Simulation summary

- Y4Au3Zn [Pmm2]: SG4 density of electronic states g(E) within roughly 0.4 eV on either side of the Fermi level 0.861 states/eV per atom
- TaW3Se5Te3 [P3m1]: rMS-RPBEl density of electronic states g(E) within roughly 0.4 eV on either side of the Fermi level 0.270 states/eV per atom